Gallium substituting for zinc (Ga_Zn) (site 1 of 3) in trigonal Cd1 Hg2 S6 Zn3 (P3m1) (1 in 12) was studied in r2SCAN meta-GGA, where its energy of substitution equals 1.11 eV.

Within MACE-MPA-0 (machine-learned potential), tin substituting for germanium (Sn_Ge) (9-fold site) in hexagonal Ba1 Ge4 Pd6 (P-6m2) (1 in 12) is found to have an energy of substitution of 0.01 eV.

Within HSE06 hybrid DFT, antimony substituting for bismuth (Sb_Bi) (site 1 of 2) in rhombohedral Bi2 Na1 O6 Sc1 (R3) (1 in 8) (remark: doubtful: it includes the strain energy of another functional's geometry) is found to have an energy of substitution of -2.54 eV.

Within r2SCAN meta-GGA, copper substituting for iridium (Cu_Ir) in cubic Ir1 Mg1 Ta1 Zn1 (F-43m) (1 in 8) is found to have an energy of substitution of 2.39 eV.

Within rVV10, iron substituting for tantalum (Fe_Ta) (site 1 of 2) in 6R-TaS2 (1 in 8) is found to have an energy of substitution of 1.79 eV.

Within AM05, Sb substituting for Se in ZnIr2Se4 (I41/amd) (1 in 16) (remark: doubtful: it includes the strain energy of another functional's geometry) is found to have an energy of substitution of 1.06 eV.

Within SevenNet-l3i5 (machine-learned potential), molybdenum substituting for iron (Mo_Fe) (next to 8 Fe) in cubic Fe9 Mn7 (Pm-3m) (1 in 18) is found to have an energy of substitution of 0.01 eV.

Within SevenNet-l3i5 (machine-learned potential), silver substituting for copper (Ag_Cu) (site 1 of 2) in orthorhombic Cu3 O4 Sr1 (Cmmm) (1 in 12) is found to have an energy of substitution of 1.06 eV.

Cobalt substituting for nickel (Co_Ni) in hexagonal Cu1 Ni1 Sb2 Sr2 (P-6m2) (1 in 4) was studied in r2SCAN meta-GGA (remark: doubtful), where its energy of substitution equals 0.70 eV.

Within vdW-DF, phosphorus substituting for selenium (P_Se) in 1T-SnSe2 (P-3m1) (1 in 18) (remark: doubtful: it includes the strain energy of another functional's geometry) is found to have an energy of substitution of 1.67 eV.

Phosphorus substituting for nitrogen (P_N) in antiperovskite Co4N (1 in 8) was studied in r2SCAN meta-GGA, where its energy of substitution equals 1.72 eV.

Within MACE-MPA-0 (machine-learned potential), platinum substituting for gallium (Pt_Ga) in wolframite-type GaTaO4 (P2/c) (1 in 4) is found to have an energy of substitution of 4.29 eV.

Within r2SCAN meta-GGA, aluminum substituting for silicon (Al_Si) in monoclinic Mg1 O7 Si2 Sn1 (C2) (1 in 6) is found to have an energy of substitution of 2.38 eV.

Within GGA-PBEsol, zinc substituting for gallium (Zn_Ga) in hexagonal Ca1 Ga3 Pd2 (P6/mmm) (1 in 18) is found to have an energy of substitution of 0.18 eV.

Bismuth substituting for antimony (Bi_Sb) in hexagonal C1 La3 Sb1 (P63/mmc) (1 in 6) was studied in r2SCAN meta-GGA, where its energy of substitution equals 0.37 eV.

Within r2SCAN meta-GGA, Te substituting for As (site 1 of 3) in Ga5PAs3Sb (R3m) (1 in 12) (remark: doubtful) is found to have an energy of substitution of 0.99 eV.

Within r²SCAN+SOC, Lu substituting for Y in Mg3Y3CuZnAl (P-6) (1 in 9) (remark: doubtful: it includes the strain energy of another functional's geometry) is found to have an energy of substitution of 0.17 eV.

Bismuth substituting for scandium (Bi_Sc) (next to 3 Se) in orthorhombic Co2 Sc7 Se2 (Imm2) (1 in 21) was studied in DFT-LDA (remark: doubtful: it includes the strain energy of another functional's geometry), where its energy of substitution equals 0.85 eV.

Within r2SCAN meta-GGA, tantalum substituting for hafnium (Ta_Hf) in trigonal B6 Cr1 Hf2 (P-31m) (1 in 6) is found to have an energy of substitution of 0.58 eV.

Oxygen substituting for nitrogen (O_N) in rhombohedral As4 Ga7 N3 (R3) (1 in 6) was studied in HSE06 hybrid DFT, where its energy of substitution equals -1.13 eV.

Strontium substituting for rubidium (Sr_Rb) in cubic Ac1 O6 Os1 Rb2 (Fm-3m) (1 in 8) was studied in r2SCAN meta-GGA (remark: doubtful), where its energy of substitution equals -2.29 eV.

Within DFT-LDA, iridium substituting for germanium (Ir_Ge) in monoclinic Ge2 N2 O1 (Cm) (1 in 12) (remark: doubtful: it includes the strain energy of another functional's geometry) is found to have an energy of substitution of 5.03 eV.

Gallium substituting for zinc (Ga_Zn) in orthorhombic Cd2 S1 Se2 Zn1 (Cmc21) (1 in 6) was studied in r²SCAN+D3(BJ) (remark: doubtful: it includes the strain energy of another functional's geometry), where its energy of substitution equals 1.44 eV.

Within r²SCAN+rVV10, cadmium substituting for zinc (Cd_Zn) in trigonal Co2 Ge2 Sc1 Zn1 (P-3m1) (1 in 6) is found to have an energy of substitution of 1.35 eV.

Gold substituting for cadmium (Au_Cd) in monoclinic Cs2CdI4 (P21/m) (1 in 4) was studied in r2SCAN meta-GGA, where its energy of substitution equals 2.72 eV.

Gallium substituting for boron (Ga_B) in monoclinic B2 Ca3 Ir1 Ni6 (C2/m) (1 in 6) was studied in GGA-PBEsol, where its energy of substitution equals 1.20 eV.

Indium substituting for aluminum (In_Al) (site 1 of 3) in monoclinic Al5 Ti1 (C2/m) (1 in 30) was studied in DFT-LDA (remark: doubtful: it includes the strain energy of another functional's geometry), where its energy of substitution equals 0.70 eV.

Within HSE06 hybrid DFT, vanadium substituting for titanium (site 2 of 2) in monoclinic Ca3 La1 O12 Ti4 (Pm) (1 in 8) (remark: doubtful: it includes the strain energy of another functional's geometry) is found to have an energy of substitution of 0.56 eV.

N substituting for O (3-fold site) in V2O5 (C2/m) (1 in 20) was studied in r2SCAN meta-GGA, where its energy of substitution equals 4.67 eV.

Oxygen substituting for nitrogen (O_N) (next to 2 Al, 3 In and 1 Sc) in monoclinic Al1 In3 N6 Sc2 (P2/m) (1 in 12) was studied in r²SCAN+rVV10 (remark: doubtful: it includes the strain energy of another functional's geometry), where its energy of substitution equals -1.88 eV.

Within optB88-vdW, ruthenium substituting for tin (Ru_Sn) in stannite Cu2HgSnSe4 (I-42m) (1 in 5) (remark: doubtful: it includes the strain energy of another functional's geometry) is found to have an energy of substitution of 1.89 eV.

Silver substituting for indium (Ag_In) in triclinic Ca8 In2 Pt1 (P-1) (1 in 6) was studied in r2SCAN meta-GGA, where its energy of substitution equals 1.05 eV.